Relaxed structures from a DFT study of As on Ga's site near the interface of Al2O3 on cation-terminated In0.5Ga0.5As(001)

They can include metastable forms and reference structures, such as a clean host or a free molecule. Learned potentials proposed many of the starting structures, and made any amorphous part.

A periodic cell (Al58As49Ga27H2In28O98, charge +2), relaxed in HSE06:
262
Lattice="11.849 0 0 0 11.7451 0 0.4268 0.5867 31.418" pbc="T T T"
In 6.514 5.633 0.015
In 0.498 0.1 0.059
Ga 9.09 3.13 0.077
O 7.881 10.583 0.125
Ga 2.663 3.301 0.224
In 11.424 6.607 0.266
In 6.152 0.045 0.46
Ga 2.93 9.155 0.838
Ga 8.977 9.267 0.838
As 4.406 4.721 1.523
As 7.664 1.798 1.661
As 10.274 4.7 1.654
As 1.701 1.659 1.827
As 1.556 7.461 1.824
As 7.544 7.453 1.751
As 10.569 10.766 1.878
As 4.449 10.609 2.008
In 0.071 3.216 3.104
In 5.953 3.257 3.071
Ga 9.047 0.359 3.216
Ga 3.126 6.076 3.176
Ga 8.909 6.062 3.234
In 6.022 8.949 3.281
In 0.105 9.11 3.306
Ga 3.036 0.338 3.385
As 1.711 4.625 4.632
As 7.66 10.525 4.627
As 4.495 1.789 4.717
As 10.347 1.833 4.713
As 7.548 4.617 4.695
As 4.364 7.58 4.736
As 10.328 7.564 4.674
As 1.71 10.538 4.79
In 6.066 0.234 6.117
In 11.925 0.307 6.146
Ga 3.072 3.21 6.145
In 0.128 6.121 6.1
Ga 8.988 9.061 6.122
Ga 8.958 3.223 6.173
In 6.008 6.125 6.156
Ga 3.056 9.072 6.217
As 1.707 1.744 7.633
As 7.624 1.714 7.637
As 4.422 4.666 7.644
As 10.363 4.688 7.623
As 1.68 7.586 7.646
As 7.613 7.606 7.626
As 4.453 10.55 7.641
As 10.346 10.54 7.605
Ga 8.998 0.25 9.071
Ga 3.073 0.27 9.081
In 6.034 3.196 9.076
In 11.959 3.218 9.078
Ga 3.061 6.129 9.085
Ga 9.001 6.149 9.077
In 6.012 9.054 9.093
In 11.923 9.072 9.066
As 1.673 10.536 10.545
As 4.444 1.749 10.573
As 10.378 1.717 10.557
As 1.685 4.698 10.573
As 7.636 4.664 10.568
As 4.436 7.563 10.581
As 10.368 7.603 10.593
As 7.627 10.526 10.554
In 6.036 0.243 11.99
In 12.007 0.315 12.029
Ga 3.072 3.241 11.99
Ga 9.075 3.237 11.991
Ga 3.013 9.028 11.962
Ga 8.92 9.017 12.004
In 6.063 6.126 12.057
In 11.965 6.148 12.074
As 4.406 10.49 13.366
As 1.712 1.825 13.494
As 7.635 1.794 13.49
As 4.457 4.645 13.507
As 10.369 10.49 13.472
As 10.386 4.656 13.555
As 7.671 7.557 13.576
As 1.669 7.652 13.563
Ga 3.11 12.011 14.758
Ga 3.077 6.126 14.939
In 6.016 9.114 14.851
As 9.02 12.016 14.874
In 5.975 3.207 15.088
In 11.971 3.226 15.057
Ga 9.049 6.074 15.081
In 11.828 8.969 15.126
As 1.63 10.704 16.208
As 7.504 10.777 16.291
As 4.514 1.461 16.377
As 4.525 7.588 16.388
As 10.387 1.551 16.473
As 1.778 4.702 16.492
As 7.66 4.57 16.561
As 10.411 7.417 16.717
Ga 2.922 9.066 17.438
Ga 8.828 9.113 17.53
Ga 3.07 2.92 17.667
In 6.422 6.482 17.827
Ga 8.833 2.806 17.988
In 0.548 0.406 18.097
O 1.538 8.022 18.15
O 7.352 8.251 18.339
In 6.031 0.51 18.394
In 0.592 6.18 18.353
O 1.591 2.149 18.587
O 7.843 1.503 18.932
H 9.825 3.57 18.907
O 4.343 3.355 18.951
O 2.813 10.049 19.092
O 8.772 10.202 19.099
O 3.351 6.029 19.523
O 4.273 0.746 19.625
Al 1.361 8.977 19.609
O 5.753 10.352 19.631
O 0.726 4.636 19.789
Al 4.574 4.858 19.808
O 6.058 5.865 19.785
Al 7.235 9.353 19.751
O 11.522 9.372 19.825
O 11.659 11.804 19.96
Al 1.153 2.968 20.101
Al 10.209 10.674 20.146
Al 4.031 10.824 20.164
O 11.847 6.991 20.459
Al 4.374 2.276 20.629
Al 8.032 1.493 20.777
O 11.469 2.525 20.829
O 6.285 2.217 20.882
O 2.311 8.34 20.946
Al 3.113 6.82 21.02
O 9.587 0.502 21.119
O 2.614 2.955 21.098
O 7.201 8.241 21.161
Al 0.468 5.537 21.275
Al 11.03 8.36 21.332
O 4.769 4.035 21.383
Al 6.218 6.735 21.369
O 9.602 9.536 21.376
O 8.586 3.118 21.481
Al 11.432 0.888 21.683
O 3.217 10.634 21.8
Al 6.723 3.698 21.915
O 7.359 11.94 21.92
Al 10.308 3.311 21.96
O 2.133 5.674 22.002
O 4.573 6.934 21.982
O 4.327 1.199 22.192
O 10.966 4.935 22.243
O 6.947 5.448 22.345
O 1.275 0.943 22.395
O 9.924 7.405 22.449
Al 3.072 4.102 22.461
Al 8.518 8.561 22.478
O 0.369 9.068 22.504
Al 2.185 9.26 22.471
Al 6.003 1.081 22.641
Al 8.999 11.505 22.819
Al 2.888 12.106 22.845
O 10.883 11.433 23.012
O 11.027 2.306 23.237
O 6.551 2.689 23.349
Al 10.285 6.065 23.514
O 1.618 3.76 23.613
O 2.909 8.107 23.625
O 8.576 9.964 23.645
O 4.179 4.762 23.702
Al 1.077 2.069 23.81
Al 3.83 6.569 23.831
O 7.628 7.693 23.801
Al 11.834 10.229 23.809
O 8.864 1.174 23.949
Al 7.275 6 24.045
O 1.824 10.343 24.048
O 8.958 5.187 24.234
O 6.205 0.461 24.388
O 2.815 1.295 24.372
O 11.777 6.377 24.435
Al 7.36 1.782 24.608
Al 1.201 5.126 24.737
O 5.321 6.826 24.724
Al 10.327 1.693 24.921
Al 8.2 8.944 25.082
Al 2.431 8.988 25.089
O 12.106 1.467 25.237
Al 5.057 4.639 25.248
O 6.813 4.78 25.234
O 2.653 5.954 25.247
O 11.05 9.562 25.227
O 6.386 9.551 25.388
O 9.5 7.561 25.524
Al 8.554 4.154 25.713
Al 11.432 7.783 25.704
O 10.262 3.376 25.779
Al 3.716 1.465 25.901
Al 5.426 8.169 25.898
Al 6.11 11.227 25.874
O 4.646 3.025 25.969
O 7.865 2.529 26.058
O 1.273 8.326 26.201
O 3.756 8.765 26.2
O 9.768 0.509 26.28
O 1.055 4.319 26.311
O 4.604 11.813 26.546
O 8.624 9.7 26.673
Al 10.31 10.515 26.694
Al 0.758 1.06 26.844
O 4.549 5.362 26.895
Al 2.641 5.113 27.024
O 11.159 6.583 27.046
Al 9.395 6.664 27.043
O 2.413 1.491 27.129
Al 11.44 3.677 27.094
O 6.6 7.474 27.074
O 12.114 11.186 27.053
O 8.734 5.06 27.249
O 6.974 12.064 27.216
Al 8.483 1.297 27.381
Al 2.627 8.104 27.586
Al 4.871 3.673 27.739
O 11.57 2.08 27.872
O 1.94 6.466 27.975
Al 7.658 8.846 28.021
Al 5.62 6.339 28.118
O 3.121 3.818 28.207
O 10.847 9.461 28.202
Al 12.13 6.217 28.441
O 4.193 7.568 28.384
O 6.086 9.708 28.429
Al 5.438 12.126 28.362
O 4.929 2.105 28.474
O 8.785 2.687 28.53
O 6.276 4.627 28.469
O 8.887 7.477 28.453
Al 0.391 10.418 28.604
Al 8.016 4.236 28.718
O 11.77 4.506 28.684
O 1.988 9.537 28.67
Al 3.1 1.961 28.761
O 9.258 12.075 28.834
O 3.736 11.911 29.145
Al 10.607 1.395 29.235
Al 10.013 8.482 29.448
Al 5.216 8.567 29.413
O 8.466 9.517 29.499
O 6.191 7.111 29.746
O 11.463 7.196 29.675
Al 3.05 10.478 29.749
O 11.788 11.768 29.717
Al 8.089 11.167 29.779
O 6.533 12.033 29.84
O 1.736 2.135 29.921
Al 0.647 3.537 30.017
O 8.316 4.754 30.442
O 10.896 2.68 30.559
O 4.197 9.377 30.568
H 4.149 3.256 30.68
O 1.492 4.64 31.076
O 10.452 8.791 31.179
O 2.165 10.775 31.238

A periodic cell (Al58As49Ga27H2In28O98, charge +1, net moment 1 μB), relaxed in HSE06:
262
Lattice="11.849 0 0 0 11.7451 0 0.4268 0.5867 31.418" pbc="T T T"
In 6.512 5.636 0.021
In 0.496 0.104 0.067
Ga 9.086 3.133 0.08
O 7.873 10.583 0.127
Ga 2.664 3.304 0.233
In 11.419 6.607 0.27
In 6.144 0.047 0.462
Ga 2.926 9.16 0.841
Ga 8.97 9.266 0.841
As 4.401 4.725 1.521
As 7.654 1.803 1.657
As 10.266 4.702 1.656
As 1.693 1.664 1.831
As 1.55 7.465 1.821
As 7.537 7.456 1.755
As 10.563 10.765 1.876
As 4.441 10.614 2.011
In 0.059 3.215 3.113
In 5.942 3.258 3.077
Ga 9.036 0.359 3.212
Ga 3.115 6.077 3.177
Ga 8.9 6.064 3.241
In 6.014 8.953 3.287
In 0.096 9.108 3.311
Ga 3.025 0.339 3.393
As 1.7 4.628 4.629
As 7.651 10.532 4.623
As 4.483 1.791 4.72
As 10.329 1.828 4.708
As 7.534 4.619 4.695
As 4.351 7.58 4.731
As 10.319 7.564 4.676
As 1.697 10.539 4.793
In 6.056 0.236 6.124
In 0.114 6.117 6.109
Ga 8.976 9.066 6.125
In 11.903 0.303 6.152
Ga 3.053 3.212 6.151
Ga 8.941 3.216 6.175
In 5.991 6.127 6.162
Ga 3.045 9.07 6.221
As 1.677 1.748 7.624
As 7.607 1.716 7.644
As 4.404 4.667 7.642
As 10.349 4.671 7.613
As 1.666 7.587 7.644
As 7.596 7.617 7.614
As 4.444 10.548 7.634
As 10.329 10.539 7.613
Ga 8.979 0.249 9.091
Ga 3.048 0.27 9.065
In 6.01 3.199 9.089
In 11.925 3.201 9.099
Ga 3.043 6.128 9.091
Ga 8.984 6.145 9.052
In 6.007 9.065 9.105
In 11.91 9.068 9.08
As 7.618 4.689 10.545
As 1.665 10.543 10.535
As 4.4 1.744 10.552
As 10.347 1.709 10.586
As 1.658 4.695 10.567
As 4.425 7.567 10.572
As 10.35 7.571 10.565
As 7.614 10.528 10.575
In 6.007 0.274 11.988
Ga 3.033 3.229 11.99
Ga 9.001 3.238 11.998
Ga 3.003 9.032 11.961
Ga 8.944 9.001 11.998
In 11.968 0.264 12.053
In 6.047 6.133 12.061
In 11.939 6.137 12.085
As 4.391 10.5 13.364
As 1.668 1.816 13.495
As 7.524 1.864 13.458
As 4.414 4.66 13.486
As 10.393 10.396 13.461
As 10.362 4.637 13.559
As 1.669 7.638 13.55
As 7.658 7.567 13.574
Ga 3.08 12.013 14.761
As 9.041 0.326 14.857
Ga 3.07 6.136 14.928
In 6.021 9.15 14.859
In 5.927 3.232 15.055
In 11.952 3.225 15.096
Ga 9.028 6.067 15.075
In 11.839 8.946 15.109
As 1.602 10.708 16.219
As 7.511 10.801 16.296
As 4.504 1.468 16.362
As 4.523 7.602 16.373
As 7.628 4.568 16.543
As 1.784 4.715 16.493
As 10.408 1.607 16.574
As 10.399 7.417 16.708
Ga 2.916 9.074 17.425
Ga 8.819 9.126 17.516
Ga 3.08 2.926 17.662
In 6.417 6.488 17.811
Ga 8.835 2.862 18.03
In 0.504 0.459 18.086
O 1.545 8.019 18.158
In 6.063 0.479 18.345
In 0.558 6.191 18.334
O 7.369 8.236 18.349
O 1.626 2.148 18.606
O 7.848 1.517 18.941
O 4.355 3.357 18.955
H 9.668 3.728 19.015
O 2.832 10.045 19.093
O 8.782 10.194 19.11
O 3.375 6.035 19.525
O 4.318 0.741 19.62
Al 1.375 8.989 19.603
O 5.762 10.33 19.643
Al 7.244 9.344 19.749
O 0.741 4.642 19.784
Al 4.593 4.862 19.805
O 6.076 5.869 19.785
O 11.53 9.363 19.83
O 11.683 11.788 19.979
Al 1.172 2.977 20.099
Al 10.221 10.669 20.145
Al 4.052 10.822 20.156
O 11.841 6.986 20.466
Al 4.393 2.278 20.613
Al 8.04 1.496 20.774
O 11.485 2.524 20.828
O 6.298 2.224 20.902
Al 3.125 6.828 21.015
O 2.31 8.342 20.95
O 9.598 0.506 21.12
O 2.628 2.958 21.104
O 7.217 8.241 21.171
Al 0.483 5.538 21.268
Al 11.04 8.36 21.334
O 4.783 4.045 21.385
Al 6.229 6.738 21.364
O 9.618 9.545 21.393
O 8.596 3.117 21.5
Al 11.448 0.878 21.666
O 3.226 10.641 21.801
Al 6.736 3.705 21.921
O 7.372 11.948 21.928
Al 10.322 3.308 21.956
O 2.147 5.681 22.003
O 4.584 6.944 21.985
O 4.337 1.211 22.19
O 10.982 4.932 22.242
O 1.283 0.948 22.397
O 6.96 5.457 22.35
Al 3.09 4.106 22.455
O 9.93 7.407 22.457
Al 8.527 8.567 22.483
O 0.375 9.069 22.512
Al 2.192 9.268 22.47
Al 6.015 1.1 22.632
Al 9.011 11.51 22.815
Al 2.901 12.119 22.836
O 10.894 11.445 23.02
O 11.04 2.321 23.246
O 6.558 2.703 23.361
Al 10.3 6.059 23.504
O 1.632 3.765 23.615
O 2.916 8.114 23.627
O 4.189 4.771 23.703
O 8.583 9.972 23.652
Al 1.08 2.076 23.805
Al 3.839 6.577 23.82
O 7.634 7.702 23.812
Al 11.84 10.233 23.811
O 8.875 1.177 23.954
Al 7.294 6.006 24.045
O 1.827 10.345 24.055
O 8.972 5.194 24.24
O 6.21 0.471 24.387
O 2.825 1.299 24.371
O 11.783 6.379 24.438
Al 7.37 1.786 24.606
Al 1.211 5.129 24.734
O 5.32 6.832 24.731
Al 10.338 1.699 24.918
Al 2.433 8.991 25.089
Al 8.205 8.952 25.085
O 12.116 1.475 25.24
Al 5.066 4.658 25.248
O 6.823 4.795 25.24
O 2.659 5.959 25.249
O 11.056 9.568 25.231
O 6.389 9.56 25.393
O 9.504 7.573 25.536
Al 8.562 4.159 25.715
Al 11.434 7.786 25.704
O 10.267 3.38 25.786
Al 3.723 1.477 25.897
Al 5.428 8.177 25.898
Al 6.115 11.239 25.871
O 4.65 3.04 25.97
O 7.869 2.535 26.059
O 1.277 8.329 26.204
O 3.758 8.774 26.204
O 9.777 0.517 26.285
O 1.061 4.326 26.311
O 4.611 11.826 26.548
O 8.627 9.711 26.677
Al 10.316 10.521 26.694
Al 0.766 1.065 26.844
O 4.554 5.373 26.899
Al 2.645 5.122 27.022
O 11.163 6.587 27.049
Al 9.4 6.67 27.047
O 2.42 1.5 27.129
Al 11.448 3.681 27.095
O 6.601 7.484 27.079
O 12.122 11.192 27.056
O 6.98 12.071 27.218
O 8.738 5.067 27.253
Al 8.488 1.305 27.382
Al 2.63 8.111 27.587
Al 4.874 3.682 27.738
O 11.577 2.084 27.874
O 1.945 6.472 27.978
Al 7.661 8.855 28.022
Al 5.622 6.348 28.121
O 3.125 3.827 28.208
O 10.851 9.468 28.204
Al 12.135 6.221 28.444
O 4.195 7.577 28.389
O 6.09 9.715 28.435
Al 5.442 12.136 28.36
O 4.932 2.114 28.474
O 8.783 2.695 28.53
O 6.278 4.636 28.472
O 8.888 7.484 28.457
Al 0.396 10.423 28.605
Al 8.017 4.244 28.72
O 11.775 4.511 28.686
O 1.992 9.543 28.672
Al 3.104 1.97 28.762
O 9.261 12.085 28.84
O 3.74 11.919 29.145
Al 10.615 1.397 29.237
Al 10.015 8.489 29.449
Al 5.219 8.574 29.417
O 8.471 9.527 29.497
O 6.192 7.118 29.75
O 11.467 7.202 29.676
O 11.791 11.771 29.719
Al 3.054 10.486 29.75
Al 8.089 11.176 29.781
O 6.534 12.042 29.839
O 1.736 2.138 29.918
Al 0.649 3.541 30.019
O 8.316 4.761 30.442
O 10.898 2.685 30.559
O 4.199 9.384 30.57
H 4.141 3.248 30.684
O 1.495 4.644 31.075
O 10.447 8.792 31.181
O 2.165 10.781 31.236

A periodic cell (Al58As49Ga27H2In28O98), relaxed in HSE06:
262
Lattice="11.849 0 0 0 11.7451 0 0.4268 0.5867 31.418" pbc="T T T"
In 6.509 5.627 0.024
In 0.49 0.095 0.069
Ga 9.085 3.126 0.082
O 7.862 10.567 0.126
Ga 2.664 3.291 0.235
In 11.415 6.593 0.271
In 6.136 0.035 0.461
Ga 2.919 9.151 0.838
Ga 8.961 9.25 0.84
As 4.396 4.711 1.516
As 7.646 1.792 1.649
As 10.26 4.691 1.657
As 1.685 1.654 1.83
As 7.529 7.443 1.756
As 1.544 7.454 1.814
As 10.555 10.748 1.869
As 4.433 10.602 2.01
In 0.046 3.197 3.12
In 5.93 3.242 3.078
Ga 9.024 0.34 3.203
Ga 8.89 6.049 3.246
Ga 3.103 6.061 3.172
In 6.003 8.939 3.291
In 0.085 9.091 3.311
Ga 3.012 0.323 3.395
As 1.69 4.614 4.622
As 7.642 10.519 4.616
As 4.47 1.775 4.718
As 10.311 1.803 4.697
As 7.521 4.602 4.691
As 10.31 7.546 4.675
As 4.338 7.561 4.721
As 1.684 10.521 4.789
In 6.043 0.217 6.127
In 0.101 6.093 6.115
Ga 8.963 9.05 6.125
In 11.88 0.279 6.153
Ga 3.035 3.194 6.153
Ga 8.921 3.185 6.17
In 5.973 6.108 6.162
Ga 3.031 9.048 6.219
As 1.647 1.731 7.611
As 7.588 1.696 7.646
As 4.387 4.646 7.638
As 10.335 4.628 7.592
As 1.653 7.568 7.638
As 7.579 7.602 7.598
As 4.43 10.525 7.624
As 10.313 10.516 7.616
Ga 3.02 0.249 9.048
Ga 8.967 6.107 9.019
Ga 8.96 0.228 9.104
In 5.985 3.177 9.102
In 11.896 3.166 9.114
Ga 3.026 6.107 9.095
In 11.897 9.042 9.09
In 5.999 9.051 9.107
As 4.353 1.718 10.531
As 7.603 4.68 10.527
As 10.336 7.504 10.523
As 1.654 10.528 10.526
As 10.323 1.678 10.604
As 1.633 4.671 10.561
As 4.414 7.549 10.562
As 7.6 10.505 10.581
In 5.976 0.273 11.975
Ga 2.992 3.196 11.995
Ga 8.943 3.21 12.007
Ga 8.964 8.945 11.965
Ga 2.993 9.014 11.957
In 6.031 6.113 12.062
In 11.914 6.104 12.093
In 11.925 11.936 12.078
As 7.451 1.859 13.432
As 10.359 10.306 13.431
As 4.372 10.492 13.36
As 1.616 1.792 13.502
As 4.381 4.647 13.469
As 1.664 7.61 13.536
As 10.341 4.598 13.565
As 7.644 7.556 13.56
As 9.09 0.392 14.828
Ga 3.05 11.999 14.764
Ga 3.075 6.137 14.915
In 6.043 9.181 14.857
In 5.906 3.225 15.021
Ga 9.01 6.053 15.063
In 11.829 8.931 15.068
In 11.928 3.209 15.155
As 1.561 10.707 16.223
As 4.501 1.457 16.346
As 4.525 7.621 16.35
As 7.545 10.836 16.275
As 7.607 4.561 16.525
As 1.804 4.716 16.488
As 10.417 1.675 16.711
As 10.394 7.412 16.69
Ga 2.906 9.081 17.402
Ga 8.821 9.141 17.492
Ga 3.105 2.924 17.657
In 6.416 6.496 17.784
In 0.483 0.507 18.093
Ga 8.848 2.941 18.097
O 1.559 8.009 18.162
In 6.101 0.469 18.307
In 0.545 6.19 18.307
O 7.382 8.233 18.338
O 1.684 2.139 18.634
O 7.861 1.535 18.955
O 4.382 3.356 18.957
H 9.47 3.91 19.143
O 2.846 10.043 19.087
O 8.796 10.185 19.113
O 3.4 6.034 19.526
O 4.361 0.738 19.618
Al 1.388 8.994 19.593
O 5.774 10.312 19.645
Al 7.256 9.335 19.735
O 0.76 4.643 19.778
Al 4.62 4.864 19.798
O 6.097 5.876 19.777
O 11.538 9.35 19.825
O 11.716 11.764 20.007
Al 1.197 2.982 20.098
Al 10.239 10.661 20.139
Al 4.072 10.82 20.14
O 11.846 6.982 20.472
Al 4.415 2.278 20.599
Al 8.054 1.495 20.774
O 11.506 2.52 20.827
O 6.314 2.225 20.922
O 2.319 8.344 20.948
Al 3.141 6.832 21.006
O 9.615 0.507 21.122
O 2.648 2.962 21.111
O 7.239 8.239 21.169
Al 0.502 5.538 21.258
Al 11.056 8.358 21.331
O 4.805 4.053 21.384
Al 6.245 6.739 21.352
O 9.64 9.553 21.405
O 8.611 3.11 21.524
Al 11.468 0.868 21.656
O 3.239 10.646 21.797
Al 10.341 3.303 21.95
Al 6.754 3.708 21.925
O 7.389 11.95 21.936
O 2.166 5.686 22.004
O 4.601 6.95 21.984
O 4.351 1.221 22.189
O 11.004 4.927 22.239
O 6.977 5.462 22.349
O 1.297 0.949 22.4
Al 3.112 4.11 22.448
O 9.941 7.407 22.46
Al 8.541 8.57 22.48
O 0.387 9.07 22.514
Al 2.205 9.273 22.465
Al 6.03 1.112 22.622
Al 9.027 11.51 22.811
Al 2.919 12.128 22.825
O 10.908 11.454 23.034
O 11.057 2.329 23.252
O 6.569 2.713 23.372
Al 10.319 6.053 23.491
O 1.651 3.766 23.616
O 2.928 8.117 23.624
O 4.204 4.776 23.701
O 8.594 9.975 23.655
Al 1.091 2.079 23.801
Al 3.853 6.581 23.805
O 7.645 7.705 23.814
Al 11.852 10.232 23.81
O 8.888 1.176 23.959
Al 7.319 6.006 24.038
O 1.835 10.342 24.06
O 8.991 5.195 24.24
O 6.219 0.476 24.386
O 2.84 1.297 24.369
O 11.794 6.378 24.438
Al 7.383 1.786 24.604
Al 1.225 5.128 24.729
O 5.323 6.833 24.736
Al 10.354 1.697 24.912
Al 2.441 8.989 25.086
Al 8.215 8.954 25.084
O 12.132 1.48 25.242
Al 5.08 4.674 25.246
O 6.839 4.806 25.241
O 2.671 5.959 25.25
O 11.066 9.566 25.232
O 6.395 9.562 25.396
O 9.512 7.576 25.542
Al 8.574 4.159 25.714
Al 11.442 7.783 25.701
O 10.276 3.377 25.787
Al 3.735 1.482 25.893
Al 5.434 8.178 25.898
Al 6.124 11.243 25.865
O 4.66 3.049 25.968
O 7.876 2.536 26.061
O 1.286 8.325 26.203
O 3.765 8.778 26.205
O 9.79 0.516 26.287
O 1.07 4.328 26.31
O 4.622 11.83 26.548
O 8.635 9.713 26.677
Al 10.326 10.519 26.691
Al 0.778 1.065 26.845
O 4.564 5.377 26.902
Al 2.655 5.124 27.017
O 11.173 6.585 27.049
Al 9.41 6.668 27.047
O 2.432 1.503 27.128
Al 11.459 3.678 27.091
O 6.607 7.486 27.081
O 12.133 11.192 27.056
O 6.989 12.07 27.215
O 8.75 5.064 27.253
Al 8.498 1.303 27.378
Al 2.637 8.111 27.585
Al 4.883 3.684 27.734
O 11.586 2.083 27.874
O 1.954 6.471 27.978
Al 7.668 8.854 28.02
Al 5.631 6.348 28.122
O 3.134 3.83 28.206
O 10.86 9.466 28.203
Al 12.145 6.218 28.442
O 4.202 7.578 28.388
O 6.099 9.714 28.439
Al 5.448 12.139 28.356
O 4.941 2.117 28.471
O 8.8 2.693 28.529
O 6.288 4.634 28.469
O 8.895 7.481 28.456
Al 0.403 10.423 28.605
Al 8.028 4.241 28.718
O 11.782 4.508 28.684
O 2 9.544 28.67
Al 3.111 1.974 28.762
O 9.262 12.084 28.842
O 3.748 11.921 29.144
Al 10.616 1.4 29.234
Al 10.022 8.486 29.447
Al 5.226 8.573 29.418
O 8.48 9.527 29.491
O 11.475 7.2 29.673
Al 3.062 10.487 29.748
O 11.792 11.77 29.716
O 6.196 7.114 29.751
Al 8.09 11.172 29.78
O 6.537 12.043 29.835
O 1.739 2.135 29.912
Al 0.652 3.535 30.018
O 8.319 4.756 30.44
O 10.901 2.682 30.558
O 4.204 9.384 30.568
H 4.135 3.224 30.684
O 1.499 4.638 31.073
O 10.441 8.777 31.181
O 2.165 10.777 31.229
